Relaxed structures from a DFT study of interstitial H near the interface of Al2O3 on Ge(001)

They can include metastable forms and reference structures, such as a clean host or a free molecule. Learned potentials proposed many of the starting structures, and made any amorphous part.

A periodic cell (Al104Ge192H9O180, charge +1), relaxed in HSE06:
485
Lattice="11.3521 11.3521 0 -11.3521 11.3521 0 0.9681 0.4424 29.8057" pbc="T T T"
O -2.82 8.745 0.064
O 8.501 8.682 0.05
Ge -6.35 10.555 0.446
Ge 5.011 10.569 0.433
Ge -9.318 13.239 0.536
Ge 2.058 13.304 0.512
Ge -7.035 15.578 0.47
Ge 4.385 15.585 0.476
Ge -3.891 12.778 0.687
Ge 7.469 12.78 0.667
Ge -0.757 16.224 0.741
Ge -0.803 4.883 0.826
Ge 1.055 6.581 0.807
Ge -3.887 7.458 0.812
Ge 1.075 17.896 0.809
Ge -3.918 18.753 0.81
Ge -1.507 21.016 0.85
Ge -1.487 9.724 0.855
Ge 0.298 3.023 1.947
Ge -8.033 11.618 1.916
Ge 3.342 11.659 1.899
Ge -5.369 14.33 1.896
Ge 5.972 14.292 1.913
Ge 0.305 14.386 1.926
Ge 3.044 5.764 1.965
Ge -5.514 8.799 1.989
Ge 5.829 8.792 1.971
Ge 3.075 17.098 1.957
Ge 0.232 8.508 2.073
Ge -2.508 17.194 2.104
Ge 0.232 19.82 2.072
Ge -2.538 5.885 2.152
Ge -2.583 11.427 2.187
Ge 8.766 11.405 2.159
Ge -9.614 10.103 3.241
Ge 1.758 10.132 3.229
Ge -6.887 7.258 3.335
Ge 4.467 7.261 3.333
Ge -1.078 1.531 3.386
Ge -4.035 4.406 3.382
Ge -1.066 12.909 3.386
Ge -4.016 15.768 3.379
Ge 1.755 4.308 3.475
Ge -4.019 10.017 3.544
Ge 7.33 10.005 3.53
Ge -6.738 12.97 3.465
Ge 4.629 12.955 3.493
Ge 1.76 15.666 3.466
Ge -1.165 7.261 3.634
Ge -1.175 18.584 3.622
Ge -2.557 2.971 4.777
Ge -5.426 5.859 4.794
Ge 5.931 5.861 4.789
Ge -8.274 8.677 4.776
Ge 3.079 8.685 4.77
Ge -10.997 11.48 4.792
Ge 0.36 11.491 4.788
Ge -2.553 14.329 4.785
Ge 0.308 5.759 4.874
Ge -5.381 11.512 4.895
Ge 5.977 11.489 4.905
Ge -8.188 14.308 4.912
Ge 3.161 14.307 4.909
Ge 0.31 17.103 4.872
Ge -2.587 8.672 4.987
Ge -2.588 20.01 4.971
Ge -1.144 4.363 6.249
Ge 1.696 7.248 6.244
Ge -6.838 10.071 6.233
Ge 4.517 10.06 6.242
Ge 1.693 18.593 6.245
Ge -4.011 7.211 6.307
Ge -1.1 10.118 6.266
Ge -9.62 12.878 6.285
Ge -3.938 12.924 6.273
Ge 1.735 12.882 6.288
Ge 7.414 12.917 6.271
Ge -1.14 15.717 6.255
Ge -6.791 15.785 6.263
Ge 4.555 15.783 6.265
Ge -4.011 18.564 6.308
Ge -1.106 21.456 6.261
Ge 0.279 2.963 7.673
Ge -2.549 5.788 7.678
Ge 3.13 5.838 7.674
Ge -5.422 8.67 7.681
Ge 0.273 8.652 7.679
Ge 5.931 8.664 7.688
Ge -8.213 11.462 7.701
Ge -2.518 11.518 7.702
Ge 3.14 11.461 7.7
Ge 8.835 11.511 7.699
Ge -5.374 14.349 7.679
Ge 0.28 14.315 7.678
Ge 5.976 14.345 7.675
Ge -2.549 17.141 7.681
Ge 3.127 17.187 7.677
Ge 0.272 20 7.679
Ge -1.115 1.571 9.124
Ge -3.947 4.379 9.102
Ge 1.702 4.403 9.086
Ge -1.147 7.223 9.109
Ge 4.529 7.25 9.104
Ge -6.823 7.253 9.098
Ge -3.97 10.08 9.092
Ge 1.7 10.059 9.088
Ge 7.382 10.08 9.094
Ge -6.791 12.906 9.102
Ge -1.116 12.926 9.128
Ge 4.562 12.904 9.102
Ge -3.945 15.734 9.106
Ge 1.702 15.754 9.091
Ge -1.147 18.576 9.113
Ge 1.698 21.41 9.086
Ge 3.092 2.944 10.512
Ge 0.298 5.82 10.542
Ge 5.985 5.831 10.469
Ge -2.574 8.648 10.532
Ge 3.092 8.647 10.51
Ge 8.779 8.65 10.534
Ge -5.347 11.519 10.547
Ge 0.318 11.498 10.503
Ge 6.005 11.519 10.548
Ge 11.67 11.498 10.502
Ge -2.547 14.323 10.547
Ge 3.094 14.295 10.514
Ge 8.804 14.321 10.543
Ge 0.298 17.171 10.544
Ge 5.984 17.183 10.464
Ge 3.091 19.998 10.508
Ge 4.562 4.397 11.82
Ge 4.562 15.749 11.82
Ge -1.096 4.353 11.948
Ge -6.845 10.083 11.874
Ge -1.128 10.116 11.878
Ge 4.507 10.085 11.876
Ge 10.222 10.119 11.881
Ge 1.687 1.528 12.002
Ge -4.007 7.216 11.957
Ge 7.346 7.22 11.959
Ge 1.692 7.273 11.982
Ge -3.916 12.913 12.02
Ge 1.688 12.88 12.002
Ge 7.435 12.915 12.02
Ge -1.095 15.707 11.952
Ge 1.692 18.625 11.983
Ge -2.52 5.784 13.325
Ge 3.175 5.775 13.259
Ge -5.493 8.666 13.307
Ge 5.86 8.669 13.309
Ge -5.415 14.404 13.312
Ge 5.938 14.405 13.314
Ge -2.518 17.14 13.326
Ge 3.174 17.125 13.26
Ge 0.263 8.779 13.358
Ge -8.215 11.434 13.396
Ge 3.137 11.436 13.398
Ge -2.403 11.507 13.42
Ge 8.947 11.512 13.424
Ge 0.263 20.132 13.358
Ge 0.205 2.877 13.461
Ge 0.208 14.23 13.462
Ge 1.798 4.319 14.646
Ge -4.009 10.095 14.599
Ge 7.342 10.1 14.603
Ge -1.174 7.322 14.685
Ge -6.705 12.854 14.716
Ge 4.646 12.857 14.72
Ge 1.798 15.671 14.652
Ge -1.172 18.676 14.689
Ge 4.475 7.203 14.757
Ge -3.886 15.68 14.776
Ge 7.465 15.679 14.782
Ge 4.474 18.553 14.758
Ge 1.644 10.154 14.921
Ge 1.643 21.506 14.92
Ge -1.223 12.98 15.139
Ge 10.123 12.986 15.144
Ge 0.412 5.903 15.828
Ge 0.41 17.254 15.833
Ge -5.086 6.057 16
Ge 6.27 6.06 15.994
Ge -2.81 8.585 16.038
Ge 8.546 8.591 16.04
Ge -4.908 11.853 15.974
Ge 6.437 11.851 15.982
Ge -8.249 14.146 16.103
Ge 3.102 14.146 16.113
Ge 2.784 8.361 16.158
Ge 2.781 19.709 16.157
Ge -3.415 13.825 16.375
Ge 7.921 13.827 16.393
Ge 0.572 0.441 16.569
Ge 0.576 11.792 16.572
O -3.9 7.253 16.679
O 7.453 7.258 16.677
O 1.501 7.07 16.818
O 1.501 18.419 16.824
H -0.308 5.224 17.009
H -0.311 16.574 17.013
O 1.766 1.912 17.084
O 1.77 13.259 17.093
O -2.252 9.491 17.388
O 9.101 9.497 17.391
H -5.427 11.487 17.35
H 5.912 11.487 17.357
O -4.963 14.491 17.375
O 6.384 14.491 17.388
O -7.76 9.109 17.468
O 3.595 9.114 17.47
O 3.588 3.541 17.64
O 5.794 5.843 17.719
O 3.583 14.893 17.653
O 5.789 17.194 17.726
O -2.638 13.677 18.046
O 0.355 10.997 18.083
O 8.705 13.672 18.063
O 0.358 22.353 18.083
O -4.871 9.155 18.215
O 6.487 9.161 18.213
Al -6.094 15.569 18.385
Al 5.253 15.572 18.405
Al -4.747 7.349 18.548
Al 6.611 7.353 18.538
Al 1.837 3.143 18.561
Al 0.987 6.752 18.577
Al 1.847 14.495 18.576
Al 0.99 18.109 18.586
Al -6.566 9.168 18.689
Al 4.792 9.176 18.689
O 1.688 5.083 18.788
O 1.685 16.439 18.808
O 0.057 3.055 18.978
Al -2.994 9.359 18.994
Al 8.355 9.366 18.997
Al -4.297 13.749 18.965
Al 7.049 13.751 18.986
O 0.064 14.408 18.981
O 1.259 8.317 19.185
O -5.555 12.605 19.203
O 5.793 12.605 19.219
O 1.262 19.676 19.186
O -0.601 6.199 19.327
O -0.599 17.557 19.332
O -3.208 7.567 19.395
Al 0.346 9.773 19.377
O -3.208 18.923 19.394
Al 0.344 21.13 19.377
Al -1.48 13.571 19.529
Al 9.867 13.569 19.539
O -6.288 7.673 19.579
O 5.071 7.675 19.57
O -4.737 15.286 19.734
O 6.597 15.286 19.743
O 4.371 4.771 19.813
O -1.284 9.153 19.839
O 4.365 16.128 19.832
O -1.285 20.51 19.84
O -6.895 10.386 19.924
O 4.463 10.387 19.93
Al -0.156 4.572 20.021
Al -0.149 15.928 20.023
O -3.63 10.643 20.053
O 7.721 10.647 20.065
O 2.493 3.006 20.211
Al -5.316 11.271 20.201
Al 6.037 11.276 20.222
O 2.492 14.362 20.23
Al 2.709 4.92 20.306
Al -1.562 7.425 20.327
O -3.232 13.227 20.326
Al 2.706 16.276 20.329
Al -1.562 18.783 20.327
O 8.113 13.231 20.352
O 10.273 12.05 20.564
O -1.08 12.054 20.564
O -1.588 3.735 20.674
O 1.363 10.69 20.694
O -1.589 15.09 20.665
O 1.359 22.041 20.698
O 2.955 6.568 21.057
Al -8.255 10.465 21.08
Al 3.102 10.473 21.084
Al -5.731 15.779 21.114
Al 5.617 15.776 21.141
O 2.95 17.926 21.082
Al 4.521 7.489 21.248
O 1.066 4.954 21.259
Al -2.798 11.662 21.34
O 1.059 16.312 21.277
Al 4.522 18.84 21.263
Al 8.56 11.665 21.354
Al -2.962 14.475 21.57
Al 8.402 14.471 21.602
O 5.651 6.12 21.696
O -0.186 7.359 21.718
Al 0.279 11.789 21.651
Al 11.628 11.786 21.659
O 5.65 17.476 21.705
O -0.186 18.723 21.723
O -2.573 6.966 21.821
O -2.577 18.328 21.821
Al 2.717 2.378 21.852
Al 1.397 6.598 21.901
Al 2.732 13.744 21.877
Al 1.392 17.954 21.923
O -7.829 8.991 22.011
O 3.513 8.983 21.998
O -5.087 11.507 21.977
O 6.262 11.502 22
O -7.903 12.001 21.999
O 3.451 12.001 22.016
O -6.767 14.636 22.031
O -5.099 8.507 22.123
O 6.242 8.505 22.124
O 4.56 14.65 22.068
O 0.981 1.884 22.335
Al -4.277 6.972 22.282
Al 7.071 6.976 22.274
O 0.977 13.24 22.333
O -4.089 15.556 22.345
O 7.259 15.565 22.338
O -2.573 13.034 22.557
O 8.824 13.03 22.574
O -2.846 10.35 22.686
O 8.509 10.342 22.686
Al -6.444 11.944 23.026
Al -1.31 7.089 23.055
Al -4.583 9.869 23.105
Al 6.762 9.873 23.105
Al 4.905 11.943 23.061
Al -1.315 18.456 23.054
O -0.075 10.893 23.159
O 11.292 10.906 23.178
O 2.596 3.241 23.477
O 2.58 14.594 23.512
O 1.734 6.665 23.557
O 1.714 18.031 23.584
Al -7.488 9.075 23.766
Al 3.849 9.065 23.751
Al -7.043 14.808 23.756
Al 4.302 14.804 23.816
O -6.23 10.391 23.871
O 5.106 10.37 23.872
O -3.971 17.781 23.947
O -3.953 6.435 23.953
Al -1.585 10.249 23.975
Al 9.776 10.254 23.971
Al 0.923 2.687 24.059
Al 0.906 14.029 24.05
Al -4.241 15.939 24.089
Al 7.11 15.934 24.097
O -0.951 5.77 24.238
O -1.341 8.45 24.169
O -0.979 17.137 24.231
O -1.35 19.809 24.179
O -6.521 13.177 24.286
Al -2.501 13.176 24.259
O 4.84 13.173 24.311
Al 8.89 13.191 24.285
O -1.026 2.902 24.423
O 4.392 7.589 24.399
O -1.079 14.229 24.423
O 4.431 18.958 24.403
O -6.054 16.099 24.534
O 5.304 16.121 24.528
O -8.749 10.04 24.649
O 2.589 10.013 24.645
Al 1.051 10.913 24.563
O -4.009 14.083 24.595
O 7.393 14.115 24.561
Al 1.063 22.298 24.592
Al 0.797 5.91 24.706
Al 0.768 17.271 24.723
O -4.214 9.12 24.841
O 7.126 9.113 24.838
O -2.337 11.574 24.996
O 9.045 11.569 24.992
O 1.354 1.265 25.105
O 1.316 12.582 25.067
O 0.965 4.236 25.193
O 0.833 15.58 25.181
Al -1.431 4.393 25.389
Al 4.854 6.326 25.426
Al -3.713 7.464 25.37
Al 7.622 7.464 25.358
Al -1.397 15.736 25.377
Al 4.896 17.69 25.439
O -0.146 10.072 25.573
O -0.123 21.415 25.585
O -3.198 4.709 25.673
O -3.197 16.043 25.662
Al -0.628 8.252 25.921
Al -0.649 19.598 25.929
Al -6.181 12.769 25.988
O 0.713 7.013 26.088
Al 5.188 12.812 26.051
O 0.661 18.332 26.134
O -4.777 11.739 26.19
O 6.595 11.725 26.177
Al -4.933 9.968 26.272
Al 6.431 9.975 26.275
Al -4.027 14.584 26.31
Al 7.313 14.577 26.315
O 6.306 6.861 26.439
O -2.304 7.636 26.399
Al -8.116 10.147 26.374
Al 3.265 10.153 26.36
O -2.329 18.962 26.399
O -5.014 6.881 26.468
O 3.726 11.935 26.46
O -7.626 11.959 26.483
O 3.764 5.741 26.724
Al -2.955 11.67 26.733
Al 8.412 11.668 26.723
O 2.743 14.451 26.671
O 3.758 17.226 26.717
Al 2.123 12.789 26.775
O 5.675 14.312 26.811
O -5.762 14.369 26.796
O 2.81 3.175 26.893
Al 0.962 3.821 26.943
Al -9.195 12.817 26.873
O 8.528 13.49 26.891
O -0.873 4.028 27.013
O 2.809 8.497 26.962
O -6.48 9.622 26.951
O 4.893 9.614 26.974
O -2.9 13.486 26.988
Al 0.897 15.176 26.96
O -0.924 15.377 27.044
O 2.759 19.857 26.971
Al 2.182 6.862 27.223
O -9.654 10.959 27.232
O 1.699 10.952 27.219
O 7.922 9.944 27.325
O -3.438 9.963 27.321
Al 2.136 18.186 27.264
Al -0.09 10.571 27.422
Al -0.094 21.903 27.424
O 0.606 2.183 27.527
Al 4.228 4.079 27.476
O 0.577 13.51 27.503
O -0.64 8.904 27.636
O -1.368 11.747 27.562
O 10.001 11.745 27.566
Al 3.431 15.71 27.622
O -0.67 20.242 27.634
Al -1.221 13.62 27.779
Al 10.15 13.631 27.752
O 1.454 5.271 27.88
Al 8.959 8.618 27.94
Al -2.368 8.659 27.93
O 1.749 16.444 27.855
Al 6.331 6.796 28.23
Al -4.956 6.818 28.274
Al 3.902 8.616 28.445
Al 3.877 19.949 28.437
O -5.519 16.465 28.62
H 1.957 5.05 28.666
O -3.349 7.459 28.894
H -5.814 10.514 28.893
H 5.527 10.529 28.886
O 6.231 16.544 28.881
O -3.392 18.715 28.886
O 2.593 7.261 28.962
Al -9.24 10.976 29.004
Al 2.126 11.027 28.989
O -8.772 12.651 28.994
O 2.602 12.698 28.987
O 2.549 18.658 28.971
O -6.096 7.793 29.055
O 5.272 7.798 29.08
H -0.377 16.386 29.177
H -0.437 4.995 29.277
O 0.409 10.788 29.287
O 0.398 22.082 29.29
O 3.986 3.641 29.401
O -1.759 13.941 29.438
O 9.586 13.948 29.407
O 3.943 15.121 29.363
O -8.057 9.889 29.473
O 3.272 9.895 29.459
O -4.088 12.124 29.703
O 7.292 12.105 29.684

A periodic cell (Al104Ge192H9O180, net moment 1 μB), relaxed in HSE06:
485
Lattice="11.3521 11.3521 0 -11.3521 11.3521 0 0.9681 0.4424 29.8057" pbc="T T T"
O -2.804 8.702 0.072
O 8.562 8.773 0.093
Ge -6.903 15.59 0.331
Ge -6.346 10.514 0.485
Ge 5.025 10.538 0.452
Ge 2.063 13.297 0.523
Ge 4.381 15.58 0.486
Ge -9.206 13.242 0.624
Ge -3.899 12.756 0.709
Ge 7.465 12.768 0.689
Ge -0.734 4.804 0.774
Ge 1.081 6.51 0.789
Ge -3.865 7.408 0.826
Ge -0.757 16.214 0.752
Ge 1.071 17.893 0.82
Ge -3.857 18.828 0.822
Ge -1.458 9.671 0.864
Ge -1.446 21.086 0.882
Ge 3.104 5.687 1.883
Ge 3.341 11.633 1.898
Ge -5.427 14.273 1.889
Ge 5.97 14.283 1.926
Ge 0.304 14.372 1.936
Ge 0.318 2.948 1.953
Ge -5.486 8.759 2.009
Ge 5.851 8.787 2.011
Ge -8.073 11.506 1.958
Ge 3.073 17.09 1.97
Ge -2.487 5.809 2.109
Ge 0.257 8.438 2.074
Ge -2.522 17.183 2.095
Ge 0.24 19.813 2.092
Ge -2.569 11.387 2.177
Ge 8.781 11.426 2.199
Ge 1.755 10.095 3.225
Ge 4.461 7.216 3.304
Ge -9.599 10.026 3.306
Ge -4.043 15.728 3.344
Ge -1.083 1.543 3.434
Ge 1.779 4.282 3.437
Ge -4.013 4.388 3.384
Ge -6.877 7.235 3.356
Ge -1.068 12.881 3.385
Ge -6.752 12.897 3.462
Ge 4.626 12.934 3.495
Ge 1.758 15.653 3.474
Ge -1.159 7.207 3.624
Ge -3.999 9.987 3.556
Ge 7.345 10.009 3.553
Ge -1.184 18.564 3.617
Ge -2.568 2.956 4.816
Ge -5.413 5.832 4.798
Ge -8.267 8.619 4.831
Ge 3.089 8.651 4.758
Ge -10.995 11.455 4.803
Ge 0.364 11.465 4.784
Ge -2.564 14.311 4.768
Ge -5.42 17.185 4.773
Ge 0.334 5.72 4.858
Ge -5.38 11.475 4.9
Ge 5.978 11.482 4.92
Ge -8.183 14.276 4.893
Ge 3.161 14.288 4.912
Ge 0.305 17.089 4.877
Ge -2.571 8.629 4.982
Ge -2.582 19.992 4.981
Ge 1.699 7.223 6.236
Ge 4.516 10.036 6.237
Ge -1.147 15.693 6.248
Ge -6.79 15.755 6.249
Ge -1.13 4.35 6.254
Ge -4.003 7.188 6.314
Ge -6.827 10.038 6.251
Ge -1.094 10.088 6.261
Ge -9.614 12.861 6.284
Ge -3.938 12.899 6.266
Ge 1.734 12.859 6.287
Ge 7.405 12.904 6.3
Ge 4.562 15.758 6.27
Ge -4.016 18.54 6.299
Ge 1.694 18.547 6.28
Ge -1.1 21.437 6.273
Ge 0.284 2.942 7.676
Ge -2.538 5.77 7.684
Ge 3.136 5.814 7.665
Ge -5.413 8.644 7.694
Ge 0.283 8.629 7.677
Ge 5.932 8.643 7.685
Ge -8.207 11.444 7.701
Ge 3.142 11.44 7.699
Ge -2.515 11.494 7.694
Ge 8.835 11.489 7.708
Ge -5.372 14.329 7.673
Ge 0.277 14.294 7.674
Ge 5.969 14.327 7.697
Ge -2.55 17.123 7.676
Ge 3.131 17.148 7.697
Ge 0.274 19.978 7.691
Ge -1.113 1.554 9.128
Ge 1.706 4.386 9.085
Ge -1.142 7.21 9.114
Ge 4.529 7.229 9.099
Ge 1.702 10.041 9.089
Ge -3.965 10.063 9.096
Ge 7.38 10.059 9.098
Ge -6.787 12.89 9.101
Ge -1.116 12.904 9.125
Ge 4.555 12.883 9.113
Ge -3.946 15.716 9.102
Ge 1.699 15.722 9.102
Ge 7.41 15.718 9.109
Ge -1.151 18.555 9.116
Ge 4.531 18.581 9.106
Ge 1.702 21.395 9.089
Ge 3.097 2.93 10.512
Ge 0.303 5.804 10.542
Ge 5.986 5.815 10.467
Ge -2.568 8.635 10.536
Ge 3.095 8.629 10.509
Ge 8.778 8.631 10.537
Ge -5.344 11.505 10.548
Ge 0.32 11.482 10.504
Ge -2.547 14.307 10.543
Ge 3.088 14.27 10.527
Ge 8.807 14.305 10.548
Ge 0.296 17.153 10.546
Ge 5.988 17.167 10.472
Ge 3.094 19.983 10.51
Ge 0.321 22.834 10.505
Ge 6.005 11.5 10.553
Ge 4.563 4.384 11.821
Ge 4.56 15.733 11.822
Ge -1.093 4.341 11.949
Ge -6.844 10.072 11.874
Ge -1.126 10.104 11.883
Ge 4.507 10.068 11.879
Ge 10.223 10.104 11.88
Ge 1.69 1.517 12.002
Ge -4.005 7.207 11.96
Ge 7.344 7.204 11.962
Ge 1.694 7.26 11.984
Ge -3.916 12.903 12.02
Ge 1.684 12.861 12.013
Ge 7.435 12.9 12.023
Ge -1.097 15.69 11.953
Ge 1.691 18.612 11.982
Ge -2.517 5.775 13.324
Ge 3.178 5.765 13.261
Ge -5.492 8.659 13.308
Ge 5.861 8.656 13.312
Ge -5.414 14.394 13.315
Ge 5.937 14.392 13.316
Ge -2.519 17.126 13.327
Ge 3.174 17.115 13.259
Ge 0.266 8.768 13.361
Ge -8.214 11.426 13.398
Ge 3.138 11.42 13.403
Ge -2.402 11.5 13.421
Ge 8.95 11.498 13.423
Ge 0.263 20.12 13.359
Ge 0.21 2.868 13.461
Ge 0.204 14.218 13.466
Ge 1.8 4.312 14.65
Ge -4.012 10.094 14.599
Ge 7.342 10.091 14.604
Ge -1.174 7.313 14.687
Ge -6.708 12.848 14.722
Ge 4.644 12.846 14.724
Ge 1.796 15.664 14.651
Ge -1.173 18.665 14.688
Ge 4.475 7.193 14.762
Ge -3.89 15.674 14.782
Ge 7.462 15.676 14.778
Ge 4.47 18.548 14.756
Ge 1.643 10.146 14.925
Ge 1.64 21.503 14.92
Ge -1.228 12.973 15.142
Ge 10.124 12.979 15.139
Ge 0.411 5.895 15.83
Ge 0.411 17.248 15.834
Ge -5.088 6.056 15.996
Ge 6.268 6.053 16.003
Ge -2.81 8.584 16.033
Ge 8.545 8.581 16.04
Ge 6.443 11.848 15.981
Ge -4.909 11.85 15.979
Ge -8.249 14.144 16.113
Ge 3.1 14.141 16.112
Ge 2.784 8.354 16.159
Ge 2.779 19.709 16.155
Ge -3.418 13.824 16.38
Ge 7.927 13.828 16.381
Ge 0.572 0.444 16.569
Ge 0.572 11.79 16.57
O 7.455 7.248 16.683
O -3.907 7.257 16.675
O 1.497 7.067 16.819
O 1.498 18.419 16.822
H -0.305 5.215 17.014
H -0.31 16.569 17.016
O 1.766 1.913 17.095
O 1.764 13.26 17.094
O -2.256 9.497 17.38
O 9.101 9.491 17.389
H -5.428 11.478 17.353
H 5.925 11.482 17.358
O -4.964 14.504 17.386
O 6.381 14.5 17.378
O -7.764 9.116 17.465
O 3.592 9.105 17.474
O 3.578 14.896 17.649
O 3.585 3.544 17.651
O 5.788 5.846 17.73
O 5.783 17.2 17.722
O 0.352 10.999 18.083
O -2.641 13.683 18.053
O 8.707 13.686 18.052
O 0.35 22.359 18.083
O -4.876 9.165 18.208
O 6.483 9.157 18.21
Al -6.099 15.574 18.401
Al 5.248 15.577 18.398
Al -4.752 7.358 18.538
Al 6.607 7.352 18.547
Al 1.841 3.153 18.572
Al 0.984 6.756 18.577
Al 1.841 14.502 18.573
Al 0.985 18.115 18.584
Al -6.571 9.179 18.686
Al 4.79 9.174 18.691
O 1.691 5.093 18.797
O 1.68 16.445 18.805
O 0.058 3.066 18.984
Al -2.999 9.369 18.985
Al 8.352 9.368 18.993
Al -4.3 13.761 18.972
Al 7.047 13.763 18.972
O 0.059 14.416 18.983
O 1.256 8.32 19.186
O -5.561 12.619 19.203
O 5.789 12.62 19.207
O 1.255 19.684 19.179
O -0.606 6.205 19.322
O -0.602 17.563 19.334
O -3.212 7.577 19.38
Al 0.344 9.778 19.375
O -3.209 18.927 19.397
Al 0.341 21.139 19.377
Al -1.484 13.578 19.535
Al 9.863 13.58 19.534
O -6.291 7.685 19.573
O 5.069 7.679 19.581
O 6.593 15.294 19.737
O 4.369 4.777 19.829
O -1.289 9.163 19.831
O -4.744 15.292 19.752
O 4.361 16.135 19.823
O -1.289 20.519 19.84
O -6.898 10.398 19.922
O 4.461 10.399 19.919
Al -0.159 4.582 20.026
O -3.634 10.654 20.044
O 7.716 10.657 20.048
Al -0.152 15.935 20.027
O 2.492 3.021 20.226
Al -5.319 11.282 20.196
Al 6.033 11.289 20.207
O 2.487 14.371 20.225
Al 2.707 4.935 20.319
Al -1.57 7.435 20.315
O -3.237 13.238 20.333
O 8.111 13.24 20.334
Al 2.704 16.284 20.323
Al -1.562 18.792 20.328
O -1.086 12.061 20.566
O 10.268 12.061 20.56
O -1.596 3.746 20.672
O 1.362 10.698 20.688
O -1.592 15.098 20.672
O 1.359 22.055 20.694
O 2.956 6.58 21.075
Al -8.255 10.483 21.083
Al 3.103 10.488 21.077
Al -5.736 15.786 21.137
Al 5.61 15.787 21.134
O 2.947 17.939 21.067
O 1.059 4.973 21.265
Al 4.527 7.501 21.267
Al -2.811 11.673 21.341
Al 8.549 11.673 21.343
O 1.06 16.322 21.277
Al 4.517 18.856 21.257
Al 0.278 11.794 21.647
Al -2.965 14.483 21.581
Al 8.387 14.48 21.588
O 5.656 6.129 21.707
O -0.196 7.375 21.709
Al 11.624 11.8 21.653
O 5.641 17.488 21.695
O -0.179 18.737 21.72
O -2.589 6.983 21.803
O -2.572 18.338 21.824
Al 2.715 2.402 21.871
Al 1.39 6.618 21.905
Al 2.727 13.756 21.872
Al 1.396 17.965 21.92
O -7.836 9.005 22.009
O 3.517 9.004 21.992
O -5.083 11.53 21.968
O 6.267 11.524 21.982
O -7.903 12.021 22.004
O 3.455 12.017 22.003
O -5.11 8.521 22.113
O 6.253 8.519 22.107
O -6.784 14.661 22.069
O 4.545 14.668 22.062
O 0.971 1.902 22.328
Al -4.289 6.986 22.274
Al 7.076 6.988 22.283
O 0.98 13.243 22.326
O 7.243 15.571 22.326
O -4.093 15.559 22.36
O -2.575 13.04 22.563
O 8.795 13.037 22.56
O 8.508 10.35 22.672
O -2.856 10.356 22.677
Al -1.33 7.109 23.037
Al -6.436 11.97 23.021
Al 4.911 11.963 23.047
Al -4.589 9.873 23.109
Al 6.767 9.88 23.098
Al -1.305 18.473 23.053
O -0.071 10.897 23.154
O 11.286 10.907 23.163
O 2.579 3.253 23.501
O 2.565 14.613 23.507
O 1.713 6.693 23.564
O 1.741 18.043 23.578
Al 3.862 9.09 23.744
Al -7.49 9.091 23.766
Al -7.059 14.827 23.807
Al 4.288 14.821 23.811
O -3.97 6.442 23.939
O -6.233 10.41 23.856
O 5.12 10.392 23.857
Al -1.584 10.255 23.951
Al 9.769 10.264 23.961
Al 0.901 14.034 24.047
O -3.96 17.795 23.954
Al 0.893 2.697 24.052
Al 7.093 15.942 24.085
Al -4.23 15.952 24.105
O -0.989 5.791 24.205
O -1.365 8.465 24.157
O -0.948 17.156 24.215
O -1.336 19.826 24.175
O 4.452 7.61 24.334
O -6.49 13.195 24.297
Al -2.475 13.179 24.266
O 4.823 13.189 24.299
Al 8.857 13.194 24.271
O -1.067 2.896 24.407
O -1.047 14.231 24.401
O 4.433 18.975 24.4
O 5.289 16.137 24.518
O -8.752 10.048 24.65
O 2.6 10.04 24.628
Al 1.051 10.921 24.565
O -3.974 14.1 24.616
O 7.365 14.121 24.554
O -6.039 16.105 24.576
Al 1.056 22.295 24.575
Al 0.756 5.934 24.695
Al 0.791 17.299 24.722
O -4.22 9.11 24.833
O 7.138 9.125 24.826
O -2.303 11.57 24.985
O 9.033 11.577 24.978
O 1.325 1.261 25.073
O 1.314 12.593 25.068
O 0.84 4.252 25.161
O 0.822 15.605 25.193
Al -1.438 4.401 25.358
Al 4.884 6.377 25.418
Al -3.721 7.454 25.366
Al 7.645 7.482 25.367
Al -1.323 15.745 25.364
Al 4.888 17.705 25.438
O -3.213 4.719 25.648
O -0.132 10.063 25.574
O -3.124 16.068 25.642
O -0.119 21.435 25.588
Al -0.665 8.271 25.909
Al -0.628 19.633 25.938
Al -6.141 12.711 25.972
Al 5.18 12.832 26.04
O 0.636 7.023 26.08
O 0.673 18.354 26.134
O -4.733 11.697 26.155
O 6.58 11.741 26.154
Al -4.917 9.94 26.283
Al 6.422 9.991 26.253
Al -3.881 14.608 26.318
Al 7.3 14.595 26.308
O -2.319 7.634 26.397
Al -8.117 10.165 26.382
Al 3.257 10.173 26.355
O -2.307 19.019 26.405
O -5.023 6.887 26.468
O 6.342 6.862 26.451
O -7.621 11.971 26.464
O 3.728 11.95 26.46
O 3.659 5.968 26.62
O 2.749 3.165 26.653
Al -2.914 11.637 26.723
Al 8.401 11.686 26.708
O 2.743 14.466 26.669
O 3.754 17.238 26.716
Al -9.218 12.848 26.801
Al 2.126 12.799 26.781
O 5.66 14.336 26.801
Al 0.843 3.862 26.935
O -6.479 9.634 26.943
O 4.883 9.593 26.928
O -2.811 13.451 26.949
O 8.505 13.498 26.888
O -5.555 14.221 26.853
O -0.95 4.054 27.02
O 2.73 8.559 26.953
Al 0.907 15.187 26.977
O -0.91 15.372 27.049
O 2.753 19.877 26.977
Al 2.065 6.923 27.225
O -9.645 11.01 27.235
O 1.7 10.982 27.219
O -3.422 9.945 27.326
O 7.918 9.99 27.303
Al 2.14 18.202 27.278
Al -0.065 10.542 27.436
Al -0.072 21.947 27.442
O 0.574 2.202 27.499
O 0.595 13.519 27.521
Al 3.287 4.521 27.574
O -0.644 8.887 27.634
O -1.339 11.713 27.578
O 9.988 11.756 27.561
Al 3.443 15.717 27.626
O -0.634 20.283 27.65
H -5.951 14.492 27.707
O 1.644 5.176 27.813
Al -1.188 13.593 27.801
Al 10.12 13.632 27.761
Al 8.991 8.713 27.934
O 1.76 16.457 27.866
Al -2.366 8.638 27.95
Al -4.972 6.825 28.28
Al 6.461 6.823 28.264
Al 3.872 8.592 28.407
Al 3.859 19.977 28.451
O 4.261 3.938 28.93
O 2.494 7.341 28.942
O -3.359 7.442 28.9
O 8.004 7.556 28.894
H -5.78 10.454 28.93
H 5.582 10.46 28.906
O 6.205 16.55 28.879
O -4.781 16.572 28.93
O 5.2 7.679 28.999
Al 2.151 11.02 28.989
Al -9.208 11.089 29.012
O 2.606 12.698 28.993
O -8.72 12.756 28.993
O 2.539 18.683 28.983
O -6.112 7.808 29.05
H -0.376 4.97 29.219
H -0.365 16.364 29.185
O 0.441 10.739 29.296
O 0.427 22.169 29.306
O 3.329 9.911 29.431
O -1.761 13.9 29.446
O 9.563 13.944 29.414
O 3.943 15.117 29.369
O -8.068 9.941 29.452
O -4.1 12.098 29.727
O 7.295 12.089 29.705
